First-principles data

## Co2Al3 [No. 139], point defect Vac_Co^{0}, 25-atom cell, Al-rich
PBEsol results
E_f: -0.31 eV

## BaSrPt [No. 156], point defect Vac_Sr^{0}, 27-atom cell, from the pure elements
PBEsol results
E_f: 2.60 eV